Within r2SCAN meta-GGA, Mg2AsN3 (Cmc21, No. 36) is found to have a mean phonon frequency (Mg) of 328 cm-1, a mean phonon frequency (As) of 304 cm-1 and a mean phonon frequency (N) of 562 cm-1.
Y3RuO7 (C2221) was studied in r2SCAN meta-GGA, where its mean phonon frequency (Y) equals 180 cm-1, its mean phonon frequency (Ru) equals 262 cm-1 and its mean phonon frequency (O) equals 417 cm-1.
CuAl2-type Zr2Ni was studied in r2SCAN meta-GGA, where its mean phonon frequency (Zr) equals 134 cm-1 and its mean phonon frequency (Ni) equals 161 cm-1.
Within r2SCAN meta-GGA, CoNi2 (Immm) is found to have a mean phonon frequency (Co) of 209 cm-1 and a mean phonon frequency (Ni) of 212 cm-1.
Within r2SCAN+rVV10, silver gallium aluminum selenide (Ag2GaAlSe4) (I-4, No. 82) is found to have a mean phonon frequency (Ag) of 74 cm-1, a mean phonon frequency (Ga) of 175 cm-1, a mean phonon frequency (Al) of 311 cm-1 and a mean phonon frequency (Se) of 154 cm-1.
Within r2SCAN meta-GGA, CaO2 (Immm) is found to have a mean phonon frequency (Ca) of 228 cm-1 and a mean phonon frequency (O) of 379 cm-1.
Within r2SCAN+U, NiInTeO6 (P42nm, No. 102) is found to have a mean phonon frequency of 375 cm-1, a Debye temperature of the mean phonon frequency of 720 K, a widest phonon gap of 49 cm-1, a zero point energy of 69.8 meV/atom and an isochoric specific heat at 298 K of 0.423 J/(g K).
Within r2SCAN meta-GGA, Sm2MoO6 (C2/c) is found to have a mean phonon frequency (Sm) of 138 cm-1, a mean phonon frequency (Mo) of 285 cm-1 and a mean phonon frequency (O) of 430 cm-1.